Simulation summary

1. rhombohedral NiTiF6 (R-3): Boltzmann equation in the hybrid HSE06 (remark: without scattering by spins) ratio of the best direction's lattice thermal conductivity to the worst's at 300 K by the Boltzmann equation in HSE06 1.21, lattice thermal conductivity in its worst direction at 300 K by the Boltzmann equation in HSE06 3.13 W/(m K), mean lattice thermal conductivity in HSE06 at 300 K 3.35 W/(m K)
2. triclinic CuCd2(PO4)2 (P-1), temperature: 300, mass of: Cd, mass: 24.3: Boltzmann equation in the hybrid HSE06, with Cd's mass set to 24.3 mean width of the phonons, as a share of their frequency, at 300 K by the Boltzmann equation in HSE06, with one element's mass changed 2.31 %, share of the lattice thermal conductivity that is tunnelling between modes at 300 K by the Boltzmann equation in HSE06, with one element's mass changed 5.97 %, share of the heat-carrying phonons' scattering that is by four-phonon collisions at 300 K by the Boltzmann equation in HSE06, with one element's mass changed 16.2 %, free path beyond which half of the heat is carried at 300 K by the Boltzmann equation in HSE06, with one element's mass changed 35.5 nm
3. Zr3SiO8 (I-42m): r2SCAN, harmonic lowest optical phonon at Γ (negative if imaginary) by r2SCAN 131 cm⁻¹, highest phonon at Γ without the LO shift by r2SCAN 847 cm⁻¹, lowest phonon among the waves that double the cell (negative if imaginary) by r2SCAN 25 cm⁻¹, most imaginary phonon (negative, or 0 if there is none) by r2SCAN 0 cm⁻¹, top of the phonon spectrum by r2SCAN 927 cm⁻¹, mean phonon frequency by r2SCAN 423 cm⁻¹
4. orthorhombic Cs2OsO5 (Fmm2): Meep, on r2SCAN with the gap of HSE06 contrast of the mask's dense lines 99.7 %, mask's difference in best focus between two pitches 17.3 nm
5. trigonal Al2V4O9 (P-3c1): r2SCAN with independent particles and HSE06's gap electronic permittivity by independent particles 6.99, limiting solar efficiency of a film 30 nm thick 14.59 %
6. YCo9Si2 (I41/amd): DFT-r2SCAN largest atomic moment 1.60 μB, magnetisation 1.02 T, size of the spin polarisation at Fermi level 38 %, lead of parallel spins over the best other order 66 meV per magnetic atom
7. orthorhombic Ba3Al2Sb4 (Pnma), gap: own, wavelength: 589, thickness: 500: r2SCAN with independent particles and HSEsol's gap, where absorption reaches 1 per μm (remark: by direct transitions alone, 0.29 eV above the indirect gap) photon energy at which absorption reaches 1 per μm 1.30 eV
8. orthorhombic La3InTe2 (Immm), temperature: 300, mass of: In, mass: 127.6: Boltzmann equation in the hybrid HSE06, with In's mass set to 127.6 (remark: without scattering by electrons; metallic, and in good metals electrons carry most of the heat; the lattice part leaves out scattering by electrons, so may be too high) lattice thermal conductivity along b at 300 K by the Boltzmann equation in HSE06, with one element's mass changed 19.18 W/(m K), lattice thermal conductivity along c at 300 K by the Boltzmann equation in HSE06, with one element's mass changed 11.05 W/(m K)
9. monoclinic Zn5In2Te8 (C2): r2SCAN+rVV10 bulk modulus 41 GPa
10. Magnéli phase V6O11: harmonic phonons (r2SCAN+U, with PBEsol+U's Born charges) lowest optical phonon at Γ (negative if imaginary) by r2SCAN+U 122 cm⁻¹, highest phonon at Γ without the LO shift by r2SCAN+U 757 cm⁻¹, lowest phonon among the waves that double the cell (negative if imaginary) by r2SCAN+U 71 cm⁻¹, most imaginary phonon (negative, or 0 if there is none) by r2SCAN+U 0 cm⁻¹, top of the phonon spectrum by r2SCAN+U 780 cm⁻¹, mean phonon frequency by r2SCAN+U 390 cm⁻¹
11. cubic LiBC4N4 (LiTCB) (P-43m): time-dependent LDA main peak of electron energy loss by TDDFT 18.5 eV
12. hexagonal Zr6PtBi2 (P-62m): the Boltzmann equation for a metal (r2SCAN, scaled by Ziman's formula, with PBEsol's spin-orbit correction) phonon-limited resistivity at 77 K by Ziman's formula in r2SCAN, with any correction for spin-orbit coupling 9.49 μΩ cm